DFT results

We ran r2SCAN on HSE06 geometries on a substitutional Si impurity at the Hf site complexed with a substitutional W impurity at the Hf site in monoclinic hafnium oxide (P2_1/c, No. 14) (charge +1, spin 1/2, about C1 symmetry, nucleus: Hf with 7 O at 2.07 to 2.24 Å, 3.47 Å from the atom with the most spin) (remark: hardly checked against measurements for such a metal; the isotropic part lacks core polarization) and found that its isotropic hyperfine coupling constant of ¹⁷⁷Hf is 8.54 MHz and its ¹⁷⁷Hf anisotropic hyperfine parameter b (A∥ = a + 2b) is 0.51 MHz.